First-principles data

α-cristobalite SiO2(101) with 4.9 single silanols per nm², band of the Si-O stretch of OH bonded to Si (mixed with the motion of the slab's own bonds; the higher in wavenumber of 2 such; 2 modes per cell) at the reacting site after the step O-H* + SiMe3(NC4H8) → O-SiMe2(NC4H8)* + CH4, 1.6 nm² cell by rev-vdW-DF2 (remark: such values missed their lab check in r2SCAN+rVV10; the product may have lower forms) → intensity-weighted ⟨ν̃_harm⟩ 954 cm⁻¹